First-principles data

Within GGA-PBEsol, Co4Ga3Ge (R-3m) (on the lattice of Co4Ga3Sn) is found to have a polycrystalline transverse sound velocity of 2.498 km s⁻¹ and a Debye temperature ΘD from the average sound velocity of 360.5 K.